Simulation summary

amorphous mixed oxide of indium, gallium and zinc in the atomic proportions 5:1:3, O atom (bonded to 2 In and 1 Ga; 3.34 Å from the defect) at an O vacancy (charge 0; the missing O was bonded to 2 In and 2 Zn; nearest metals In at 1.4 Å, Zn at 1.8 Å, Zn at 2.6 Å, In at 2.6 Å and Zn at 3.1 Å)
functional: r²SCAN
remark: not checked against measurements; a learned potential made the glass; with the core hole its sign may differ
initial-state O 1s binding-energy shift (relative to its element's mean in the defect-free film): 0.11 eV
initial-state O 1s binding-energy shift (relative to the same atom without the defect): -0.05 eV

HfSiO<sub>4</sub> (amorphous), reaction Hf-O + NH3 → Hf-NH2 + H-O of one molecule with one Hf-O bond, one bond selected for low E<sub>TS</sub>, r = 1.93 Å, CN(attacked Hf) = 6 O, CN(leaving O) = 2 Hf, θ(Hf–O–Hf) = 144°
functional: PBE0-D3(BJ) on r2SCAN+rVV10 geometries
remark: barely checked against measurements; a learned potential made the glass; other bonds change too; probably about 0.2 eV too low, to judge by coupled cluster on molecules; the search is unsure in glasses with a metal; the attacked bond doesn't fully break
transition-state energy (relative to the free gas and the empty glass): -0.23 eV

F/NiSi(111) adlayer system with atomic F on the mixed Ni/Si termination, in-plane cell area 1.16 nm²
functional: rev-vdW-DF2
remark: the surface itself rearranges; may be far too high, as forms that rebuild the surface were set aside
work function (13.8 per nm²): 7.05 eV
mean Bader charge per adsorbate (13.8 per nm²): -0.83 e

Cu<sub>2</sub>O(100) slab with 5.6 bridge-bonded OH per nm² (native Cu oxide model), reaction [C2H3O2]* + Ru(tmm)(CO)3 → [C2H3O2]Ru(tmm)(CO)2* + CO (Ru(tmm)(CO)3 = tricarbonyl(trimethylenemethane)ruthenium) at a full inhibitor layer of acetic acid (bound by AcOH + OH* → C2H3O2* + H2O; 5.6 per nm²), less one molecule per cell,, supercell area 1.43 nm², p<sub>gas</sub> = 10 Pa
functional: transition-state theory on HSE06-D3(BJ)//r2SCAN+rVV10
remark: not checked against measurements; an unconfirmed saddle; with estimated vibrations
Arrhenius activation energy of the reaction from the adsorbed state (250 °C): 2.17 eV
log10 of the rate constant of the reaction from the adsorbed state in s⁻¹ (250 °C): -8.5
log10 of the reverse rate constant in s⁻¹ (250 °C): 6.6
log10 of the reaction probability per collision (250 °C): -20.3

interstitial H near the interface of nitrided SiO2 on the polar faces of 4H-SiC, 1.1 Å into the amorphous SiO2 from interface 1, the Si face, (0001), of 4H-SiC against nitrided SiO2, bonded to 1 C at charge +2, bonded to 1 Si at charge -1
functional: HSE
remark: one site in one model; includes a wider rearrangement of the stack; this method missed its lab check
effective correlation energy U (charge +1): 2.07 eV

magnesium- and silicon-codoped wurtzite GaN, with 16.7% and 16.7% of cation sites occupied, respectively, (0001) thin film under 0% biaxial strain, one quasirandom Ga<sub>32</sub>Mg<sub>8</sub>Si<sub>8</sub>N<sub>48</sub> supercell
functional: LDA
remark: not checked against measurements
lattice constant a: 3.143 Å
lattice constant c: 5.093 Å

TiAl [P4/mmm], randomly placed Ti vacancies, 5.9 per 100 lattice sites, or 12% of the Ti sites
functional: GGA-PBEsol
remark: a cell changed shape, which a film might not allow
density: 3.70 g/cm³
volume change from the perfect crystal with as many sites (uncertain by 0.5 points or more): -1.6 %

the aqueous reaction CH3COOH + Si(NH2)4 → Si(NH2)3(OC(O)(CH3)) + NH3, undissociated molecules at 1 mol/L in pure water, no explicit solvent
functional: DLPNO-CCSD(T)/CBS//B3LYP-D4 plus ωB97M-V/SMD solvation
remark: checked against only a few measurements
Gibbs energy of reaction at 25 °C: -36.7 kJ/mol